DFT results

| Compound | Symmetry | System | Functional | Result |
|---|---|---|---|---|
| cubic Mo<sub>15</sub>Ta | Pm-3m, cubic | Pb substitutional on Mo (site 2 of 4), 1 in every 30 substituted | GGA-PBEsol | density of states within about 0.4 eV of the Fermi level 0.588 states/eV per atom |
| monoclinic PtRu<sub>3</sub>Zr<sub>4</sub>Ge<sub>4</sub> | Pm, monoclinic | - | r2SCAN meta-GGA | density of states within about 0.4 eV of the Fermi level 0.483 states/eV per atom; energy of mixing from ZrRuGe and ZrPtGe in the Pnma structure -2.400 meV/atom |
| Ta5Nb6Pd | Immm | - | GGA-PBEsol | density of states within about 0.4 eV of the Fermi level 1.009 states/eV per atom; shear modulus (Hill average) 47.22 GPa; Young's modulus (Hill average) 131.1 GPa; Poisson's ratio (Hill average) 0.389; longitudinal speed of sound in a polycrystal 4.545 km/s; transverse speed of sound in a polycrystal 1.940 km/s |
| rhombohedral Mo<sub>3</sub>Nb<sub>2</sub> | R-3m, rhombohedral | - | GAM | density of states within about 0.4 eV of the Fermi level 0.572 states/eV per atom |